First-principles data

According to PBEsol, In2Mg (I4/mcm) has a frequency of the lowest Γ-point optical mode (negative values denote imaginary frequencies) of 22.38 cm^-1.